YLu2ScO6 in R3, +1% biaxial strain in the (11-20) plane / r²SCAN (remark: doubtful) / hole mass (harmonic mean over directions): 1.257 m_e